Hf$_{4}$GaN$_{2}$ (Cmcm), (023) surface
functional: r²SCAN
E$_{vac}$ − E$_{F}$: 3.55 eV